Sr3CeFe2O9 in P-3m1 by r2SCAN+U → volume 13.1 Å³/atom
LaPd6Al4 in P-6m2 by r²SCAN → colour CIELAB (L*) 76, colour CIELAB (a*) 1, colour CIELAB (b*) -1, colour CIELAB (C*) 1
Sr2Cr2O7 in C2/m by r2SCAN+U → elastic constant (C46) 22.4 GPa
Sr2LaInSe4 in P2/m by r2SCAN+rVV10 → electrons per atom (filled shells, Se 4p) 5.0, band centre from the valence band top (filled shells, Se 4p) -3.12 eV
La4Ir2Te in R-3m by r2SCAN+rVV10 → states at the Fermi level 0.37 per eV per atom
Mg2AuIn8 in P4/mmm by r²SCAN → permittivity at 633 nm (ε1) -39, permittivity at 633 nm (ε2) 19
FeRh12Ir3 in P4/mmm by r²SCAN → nearest neighbours (Fe–Rh) 2.68 Å, nearest neighbours (Rh–Rh) 2.68 Å, nearest neighbours (Rh–Ir) 2.69 Å
ordered Ba0.5Sr0.5Si2 in Pnma by r²SCAN → volume 28.2 Å³/atom
V3PtC in Pm-3m by r²SCAN → plasma frequency 2.88 eV, rms Fermi velocity 2.60 ×10⁵ m/s, resistivity times mean free path 16.5 ×10⁻¹⁶ Ω m²
MgPdF6 in R-3 by r²SCAN → hole mass (in the ab plane) 5.0 m_e, hole mass (along c) 3.6 m_e
Cr2GeTe6 in P-31m by r2SCAN+rVV10 → sizes of spin moments (with spin-orbit coupling, Cr) 3.08 μB, sizes of spin moments (with spin-orbit coupling, Te) 0.16 μB
L12 HfAl3 in Pm-3m by r²SCAN → plasma frequency 7.38 eV, rms Fermi velocity 9.48 ×10⁵ m/s, resistivity times mean free path 9.00 ×10⁻¹⁶ Ω m²
MgZrPdAg in F-43m by r²SCAN → absorption of a small sphere in water (400 to 700 nm) 22 μm²/μm³, absorption of a small sphere in water (700 to 1350 nm) 8.4 μm²/μm³
Ba5SrO6 in C2/m by r²SCAN → shear modulus 39.5 GPa, Young's modulus 101 GPa, Poisson ratio 0.28, density 5.85 g/cm³, hydrostatic bulk modulus 77.5 GPa, universal anisotropy index 0.04
Y2ZnSi3 in Imm2 by r²SCAN → field gradient Vzz (Zn) 0.97 ×10²¹ V/m², field gradient's asymmetry (Zn) 0.41, quadrupole coupling size (Zn) 2.85 MHz, highest NQR line (Zn) 0.829 MHz
Tb2ErIn3Te6 in C2/m by r2SCAN+rVV10 → states at Fermi level with spin-orbit coupling 0.019 per eV per atom
Hf4Ti2Al3C3 in C2/c by r²SCAN → states at the Fermi level 0.31 per eV per atom
CaMgAg4Ga2 in R-3m by r²SCAN → wavelength (dip in reflectance) 460 nm, reflectance (dip in reflectance) 52 %
Zr5ZnIn3 in P63/mcm by r²SCAN → states at the Fermi level 0.72 per eV per atom
ReO2Cl3 in Pnnm by r2SCAN+rVV10 → hole mass (along b) 12 m_e, hole mass (along a) 12 m_e, hole mass (along c) 15 m_e
Cr2Ru3Ir3 in Pm by r²SCAN → states at the Fermi level 0.71 per eV per atom
Ba6P2N in P21/c by r2SCAN+rVV10 → hole mass (along b) 1.0 m_e, hole mass (at 2° from a) 2.3 m_e, hole mass (at 2° from the normal to the ab plane) 8.3 m_e
La6NbO12 in R-3 by r²SCAN → nearest neighbours (Nb–O) 2.02 Å, nearest neighbours (La–O) 2.34 Å
MnPd6Ga2 in C2/m by r²SCAN → largest spin moment within a sphere 4.04 μB